## amorphous In-Ga-Zn oxide (In:Ga:Zn = 2:3:1), O atom (bonded to 2 In, 1 Ga and 1 Zn at 1.90 to 2.47 Å), defect-free, quenched sample 8
HSE06 on r2SCAN geometries results
remark: such values missed their lab check; a learned potential made the glass
¹⁷O QCC (C_Q): -3.18 MHz

## amorphous In-Ga-Zn oxide (In:Ga:Zn = 2:1:3), O atom (bonded to 1 In and 2 Zn; 3.27 Å from the defect) at an O vacancy holding two H (charge +2; as one H on metal and a hydroxyl; the missing O was bonded to 3 In and 1 Zn; nearest metals In at 2.1 Å, In at 2.1 Å, Zn at 2.5 Å, In at 2.6 Å and Zn at 3.2 Å)
LAK on r2SCAN geometries results
remark: such values missed their lab check; a learned potential made the glass
¹⁷O QCC (C_Q): 3.76 MHz

## amorphous gallium zinc oxide with an atomic Ga:Zn ratio of 1:5, O atom (bonded to 2 Ga and 1 Zn; 3.03 Å from the defect) at an O vacancy holding two H (charge +2; as one H on metal and a hydroxyl; the missing O was bonded to 1 Ga and 3 Zn; nearest metals Ga at 1.8 Å, Zn at 1.9 Å, Zn at 2.5 Å, Ga at 3.2 Å and Zn at 3.2 Å)
LAK on r2SCAN geometries results
remark: such values missed their lab check; a learned potential made the glass
¹⁷O QCC (C_Q): 4.17 MHz

## amorphous indium gallium oxide with an atomic In:Ga ratio of 1:2, O atom (bonded to 1 In and 2 Ga at 1.88 to 2.26 Å), defect-free, quenched sample 7
r²SCAN results
remark: such values missed their lab check; a learned potential made the glass; the sign means little, as η is near 1
¹⁷O QCC (C_Q): -4.34 MHz
EFG asymmetry parameter η: 0.90

## amorphous In-Ga-Zn-O (In:Ga:Zn = 3:1:1), O atom (bonded to 1 In, 1 Ga and 2 Zn at 1.87 to 2.27 Å), defect-free, quenched sample 5
HSE06 on r2SCAN geometries results
remark: such values missed their lab check; a learned potential made the glass
¹⁷O QCC (C_Q): 2.47 MHz

## amorphous In-Zn oxide (In:Zn = 5:1), O atom (bonded to 4 In; 3.30 Å from the defect) at an O vacancy (charge +2; the missing O was bonded to 4 In; nearest metals In at 2.1 Å, In at 2.4 Å, In at 2.6 Å, In at 3.1 Å and In at 3.1 Å)
LAK on r2SCAN geometries results
remark: such values missed their lab check; a learned potential made the glass
¹⁷O QCC (C_Q): -2.29 MHz

## amorphous Ga-Zn oxide (Ga:Zn = 1:2), O atom (neighbours Ga at 1.78 Å (which has 3 O), Zn at 1.94 Å (4 O), Zn at 2.05 Å (4 O); 2.56 Å from the defect) at an O vacancy (charge +2; the missing O was bonded to 1 Ga and 2 Zn; nearest metals Zn at 2.1 Å, Zn at 2.1 Å, Ga at 2.5 Å, Zn at 2.9 Å and Zn at 3.3 Å)
LAK on r2SCAN geometries results
remark: such values missed their lab check; a learned potential made the glass; includes a lasting rearrangement of the glass
¹⁷O QCC (C_Q): 3.50 MHz
EFG asymmetry parameter η: 0.49

## amorphous gallium zinc oxide with an atomic Ga:Zn ratio of 5:1, O atom (bonded to 3 Ga; 2.79 Å from the defect) at interstitial H (charge -1; as a hydroxyl; nearest metals Zn at 2.2 Å, Ga at 2.6 Å, Ga at 2.7 Å, Ga at 2.8 Å and Ga at 2.9 Å)
HSE06 on r2SCAN geometries results
remark: such values missed their lab check; a learned potential made the glass; metals trap two of the electrons; includes a lasting rearrangement of the glass
¹⁷O QCC (C_Q): 4.86 MHz